Simulation summary

With LDA, we obtain for orthorhombic BiNiO3 [Pnma] (+3% biaxial strain in the (001) plane) a maximum distance from Bi to its first-shell neighbors of 2.572 Å and an ε⊥ (normal to the (001) plane) of -3.541 %.
Calculations on monoclinic Bi2Sb2P3I3 [Cm] ((001) plane strained biaxially by +0.5%) with PBE+D3(BJ) yield a maximum distance from Bi to its first-shell neighbors of 2.677 Å and an ε⊥ (normal to the (001) plane) of -0.640 %.
Calculations on monoclinic Cs-Bi compound Cs3Bi2 [C2/c] (-1% axial strain in the [100] direction) with PBEsol yield a maximum distance from Bi to its first-shell neighbors of 2.939 Å and a mean strain normal to the load axis of 0.312 %.
With PBE+D3(BJ), we obtain for monoclinic BiSb3Te6 [Cm] ((100) plane strained biaxially by -2.4%) a maximum distance from Bi to its first-shell neighbors of 3.187 Å and an ε⊥ (normal to the (100) plane) of 2.622 %.
With PBE+D3(BJ), we obtain for β-bismuth monoiodide (+3% axial strain in the [100] direction) a maximum distance from Bi to its first-shell neighbors of 3.128 Å and a mean strain normal to the load axis of -0.910 %.
Calculations on orthorhombic Ni-Ga-Bi compound Ni2GaBi [Pmn21] (-0.75% axial strain in the [001] direction) with PBE yield a maximum distance from Bi to its first-shell neighbors of 3.435 Å and a mean strain normal to the load axis of 0.302 %.
Calculations on bismuth-IV ((001) plane strained biaxially by +0.5%) with PBE yield a maximum distance from Bi to its first-shell neighbors of 3.818 Å and an ε⊥ (normal to the (001) plane) of -0.350 %.
Calculations on monoclinic Ta2Nb2AsBi3 [C2] ((001) plane strained biaxially by +2%) with LDA yield a maximum distance from Bi to its first-shell neighbors of 2.961 Å and an ε⊥ (normal to the (001) plane) of -0.861 %.